{"formula": "AgCoF5", "sg": "C2/c", "xc": "r2SCAN+U", "formation energy per atom [eV/atom]": -1.79}
{"formula": "La2Mn2O3Se2", "sg": "I4/mmm", "xc": "DFT-PBE", "formation energy per atom [eV/atom]": -2.13}
{"formula": "CaAlBO4", "sg": "Pnma", "xc": "DFT-r2SCAN", "formation energy per atom [eV/atom]": -3.11}
{"formula": "FHS", "sg": "I-4", "xc": "r2SCAN+D4", "formation energy per atom [eV/atom]": -0.90}
{"formula": "MnV2O6", "sg": "C2/c", "xc": "r2SCAN+U", "formation energy per atom [eV/atom]": -2.33, "expt.": "MnV2O6 (C2/m): formation enthalpy = -477.9 kcal/mol (298 K, calorimetry)"}
{"formula": "KRhTe2", "sg": "P-3m1", "xc": "DFT-r2SCAN", "formation energy per atom [eV/atom]": -0.76}
{"formula": "GePt5Si", "sg": "P4/mmm", "xc": "DFT-r2SCAN", "formation energy per atom [eV/atom]": -0.46}
{"formula": "CoKO2", "sg": "P4/nmm", "xc": "DFT-PBE", "formation energy per atom [eV/atom]": -1.17}
{"formula": "H6Ir2LaLi", "sg": "Fm-3m", "xc": "DFT-r2SCAN", "formation energy per atom [eV/atom]": -0.46}
{"formula": "CrCs2F6Tl", "sg": "Fm-3m", "xc": "DFT-r2SCAN", "formation energy per atom [eV/atom]": -2.92}
{"formula": "IPdTe", "sg": "P4_2/mmc", "xc": "r2SCAN+rVV10", "formation energy per atom [eV/atom]": -0.35}
{"formula": "B8CoV", "sg": "P2/m", "xc": "DFT-r2SCAN", "formation energy per atom [eV/atom]": -0.22}
{"formula": "Cl9Cs2MoTc", "sg": "R3m", "xc": "r2SCAN+U", "formation energy per atom [eV/atom]": -1.52}
{"formula": "Be2CN3Rb", "sg": "Cmcm", "xc": "r2SCAN+rVV10", "formation energy per atom [eV/atom]": -0.83}
{"formula": "full-Heusler MnRu2Si", "xc": "DFT-PBE", "formation energy per atom [eV/atom]": -0.45}
{"formula": "BaInO2F", "sg": "P-6m2", "xc": "DFT-r2SCAN", "formation energy per atom [eV/atom]": -2.45}
{"formula": "LuCoTeO6", "sg": "P312", "xc": "DFT-HSE06", "formation energy per atom [eV/atom]": -1.91}
{"formula": "AlF5Mn", "sg": "Cmcm", "xc": "r2SCAN+U+rVV10", "formation energy per atom [eV/atom]": -3.47}
{"formula": "BCNb2W", "sg": "Cmcm", "xc": "DFT-r2SCAN", "formation energy per atom [eV/atom]": -0.55}
{"formula": "In5Sc3Sn4", "sg": "Pmmm", "xc": "DFT-r2SCAN", "formation energy per atom [eV/atom]": -0.33}
{"formula": "C4Cd3O11", "sg": "C2", "xc": "DFT-r2SCAN", "formation energy per atom [eV/atom]": -1.42}
{"formula": "BrNaNi3O6", "sg": "P3", "xc": "r2SCAN+rVV10", "formation energy per atom [eV/atom]": -1.05}
{"formula": "Na3NbTe4", "sg": "P-43m", "xc": "DFT-PBE", "formation energy per atom [eV/atom]": -0.63}
{"formula": "KCrTi2O6", "sg": "C2/m", "xc": "r2SCAN+U", "formation energy per atom [eV/atom]": -2.90}
{"formula": "F3KV", "sg": "P6_3/mmc", "xc": "r2SCAN+U", "formation energy per atom [eV/atom]": -2.96}
{"formula": "Cs2HgPb", "sg": "Cmcm", "xc": "DFT-PBE", "formation energy per atom [eV/atom]": -0.24}
{"formula": "Co2O7Rb5", "sg": "Cmce", "xc": "r2SCAN+U", "formation energy per atom [eV/atom]": -1.30}
{"formula": "CdCsI3", "sg": "P-1", "xc": "DFT-HSE06", "formation energy per atom [eV/atom]": -1.14}
{"formula": "CoLuSi", "sg": "P6_3mc", "xc": "DFT-r2SCAN", "formation energy per atom [eV/atom]": -0.59}
{"formula": "hexagonal H3NdO3", "xc": "r2SCAN+rVV10", "formation energy per atom [eV/atom]": -2.12, "expt.": "formation enthalpy = -1403.6 kJ/mol"}
{"formula": "B3CMn4", "sg": "Amm2", "xc": "DFT-PBE", "formation energy per atom [eV/atom]": -0.27}
{"formula": "CoO8S2Tl", "sg": "C2/m", "xc": "DFT-r2SCAN", "formation energy per atom [eV/atom]": -1.37}